Calculated properties

AlInSb2(11-20) (R3m), 6.8 Å thick film
functional: PBE
theoretical smallest valence-to-conduction band gap at the same k-point: 0.401 eV

Li2CaSiO4 (I-42m), (100) surface, 12.6 Å film
functional: BLYP+D3(BJ)
theoretical smallest valence-to-conduction band gap at the same k-point: 3.988 eV